First-principles data

We ran DFT (PBEsol) on LiH3N3C3Se3Cl in R3m, rhombohedral (remark: doubtful) and found that its conduction-band effective mass is 1.29 m_0. We ran DFT (PBEsol) on Mg4CdS3Se2 in R3m, rhombohedral and found that its conduction-band effective mass is 0.31 m_0. We ran r²SCAN+D4 on C14H12O8S4 in P-1 (+1% uniaxial strain along [001]) and found that its conduction-band effective mass is 3.19 m_0. When Mo2W2S7Te in P3m1, trigonal is calculated with rev-vdW-DF2, the conduction-band effective mass is 0.45 m_0. We ran DFT (PBEsol) on Rb3TaTe4 in I-43m and found that its conduction-band effective mass is 0.77 m_0. When HfTi2O6 in C2/m, monoclinic is calculated with r2SCAN meta-GGA, the conduction-band effective mass is 1.22 m_0. We ran r²SCAN+D3(BJ) on In3GaS4 in P3m1 and found that its conduction-band effective mass is 0.19 m_0. We ran DFT-LDA on Cs2Rb2Mg4Sb3As in I4mm, tetragonal (lattice fixed to that of Cs2K2Mg4Sb3As) and found that its conduction-band effective mass is 0.12 m_0. When Ba3Al2O6 in I4/mmm, tetragonal is calculated with r²SCAN+D3(BJ), the conduction-band effective mass is 1.04 m_0. When K2CaPbBr6 in Fm-3m is calculated with r2SCAN meta-GGA, the conduction-band effective mass is 0.46 m_0. When BaSr2Ti3O9 in P-3m1, trigonal (ε_biax = +1.6% in the (0001) plane) is calculated with DFT (PBEsol), the conduction-band effective mass is 0.56 m_0. When Zn3In2Se6 in R3, rhombohedral (uniaxial strain ∥ [11-20]: +2.25%, transverse dimensions constant) is calculated with DFT (PBEsol), the conduction-band effective mass is 0.10 m_0.